suspended 4-cation-layer-thick TiO2 membrane cut parallel to the (101) plane of anatase (I41/amd), 2×1 surface unit cell, area 39 Å², H2O adsorbed on both sides, 2 on each by r²SCAN+rVV10 (remark: this method missed its lab check) => surface energy σ (mean of both faces, relative to the crystal and free H2O at 0 K) 0.0 J/m², energy of adsorption on the initially bare film, per H2O (negative when energetically favoured) -1.001 eV
β-Ga2O3 film (C2/m phase, (001) orientation, free-standing, 6 cation layers), indexed on a 12.2 × 3.0 × 5.8 Å cell, 2×1 cell, with 1 × (O replaced by 2 F) on each face per 37 Å² cell by one-shot HSE06 on r²SCAN+rVV10 orbitals and geometries (remark: not checked against measurements) => surface energy σ (mean of both faces, relative to the crystal and free HF and H2O at 0 K) 0.7 J/m², energy relative to the bulk β (C2/m) phase and free HF and H2O at 0 K 134.7 meV per cation, reaction energy ΔEr of the pristine film with HF, releasing H2O, per O replaced by 2 F (negative if favourable) -1.748 eV, ΔIP vs. bare film (bulk VBM reference, mean of both surfaces) -1.09 eV
a free-standing (011) film of 8 cation layers cut from monoclinic (P21/c) HfO2, with 2 H2O taken up on each face per 37 Å² cell by PBEsol on r²SCAN+rVV10 geometries (remark: the same calculation in r2SCAN+rVV10 missed its lab check) => surface energy σ (mean of both faces, relative to the crystal and free H2O at 0 K) 0.2 J/m², energy of adsorption on the initially bare film, per H2O (negative when energetically favoured) -1.716 eV
freestanding (101)-oriented tetragonal ZrO2 (P42/nmc) thin film with a thickness of 5 cation layers, indices referred to a 3.6 × 3.6 × 5.2 Å cell, 4 O adsorbed as peroxide per 45 Å² surface cell on each side by r²SCAN+rVV10 (remark: not checked against measurements) => surface energy σ (mean of both faces, relative to the crystal and free O2 at 0 K) 2.1 J/m², energy measured from the monoclinic (P21/c) bulk and a reservoir of free O2 at 0 K 662.2 meV per cation, energy of the parent bulk crystal relative to the bulk monoclinic (P21/c) phase 60.9 meV per cation, ΔE per O added as peroxide (from bare film + O2, ΔE < 0 favourable) 0.467 eV, absolute vacuum-level difference between the two surfaces 0.14 eV, ΔIP vs. bare film (bulk VBM reference, mean of both surfaces) 0.38 eV
free-standing (001) slab of polar orthorhombic (Pca21) Hf0.5Zr0.5O2 with 12 cation layers, polar along c, Hf and Zr ordered in alternate layers, positive face carrying 1 extra OH⁻ and negative face 1 extra H⁺ per 26 Å² by r²SCAN+rVV10 (remark: not checked against measurements) => surface energy σ (mean of both faces, relative to the crystal and free H2O at 0 K) 1.5 J/m², energy measured from the monoclinic (P21/c) bulk and a reservoir of free H2O at 0 K 242.8 meV per cation, energy of the parent bulk crystal relative to the bulk monoclinic (P21/c) phase 39.3 meV per cation
NiAl (space group Pm-3m, no. 221), (320)-oriented surface, unreconstructed stepped surface with (110) terraces, edge termination favoured by PBEsol at midpoint chemical potentials, minimum coordination number 8 (on Al), Al-enriched by 0.5 atoms per period vs. bulk and terraces by r²SCAN+rVV10 on rescaled PBEsol geometries (remark: not checked against measurements) => surface energy σ (chemical potentials midway between the pure elements' limits) 2.1 J/m²
Ni2Al3 (space group P-3m1, no. 164), (10-12)-oriented surface, outer planes as cut: AlNi/AlNi/Al/AlNi at depths of 0.0/0.5/1.3/2.0 Å, axes: 4.0 × 4.0 × 4.9 Å by r²SCAN+rVV10//rev-vdW-DF2 (remark: not checked against measurements) => surface energy σ (at mid-range chemical potentials) 3.0 J/m²
free-standing SnO2(100) thin film (rutile, P42/mnm, 5 cation layers), pristine surface by HSE06 on r²SCAN+rVV10 geometries (remark: not checked against measurements) => surface energy σ (mean of both faces) 1.3 J/m², energy relative to bulk rutile (P42/mnm) 502.5 meV per cation, absolute vacuum-level difference between the two surfaces 0.00 eV
W (space group Im-3m), (6 5 -1) surface, unreconstructed, vicinal to (110) by r²SCAN+rVV10 on rescaled PBEsol geometries (remark: not checked against measurements) => surface energy σ 4.1 J/m²
free-standing (100) film of 7 cation layers cut from body-centred tetragonal (P42/mnm) AlN, orientation given in the axes of a 5.3 × 5.3 × 3.1 Å cell, both faces clean by one-shot HSE06 on r²SCAN+rVV10 orbitals and geometries (remark: not checked against measurements) => surface energy σ (mean of both faces) 1.7 J/m², energy relative to bulk wurtzite (P63mc) 309.8 meV per cation, energy of the crystal that it was cut from relative to the bulk wurtzite (P63mc) phase 66.6 meV per cation
Ni2Si (space group Pnma), (101) surface, outer planes as cut: Ni/Ni/Ni/Si at depths of 0.0/0.3/0.4/0.7 Å, axes: 5.0 × 3.7 × 7.0 Å by RPBE//rev-vdW-DF2 (remark: not checked against measurements) => surface energy σ (at mid-range chemical potentials) 2.2 J/m²
free-standing (110)-cut slab of CaF₂-type CeO2 (Fm-3m) containing 8 cation planes, surface loading of 2 HF for every 42 Å² of each face by PBEsol on r²SCAN+rVV10 geometries (remark: not checked against measurements) => surface energy σ (mean of both faces, relative to the crystal and free HF at 0 K) 0.0 J/m², energy relative to the bulk cubic (fluorite, Fm-3m) phase and free HF at 0 K -6.4 meV per cation, energy of adsorption on the initially bare film, per HF (negative when energetically favoured) -1.526 eV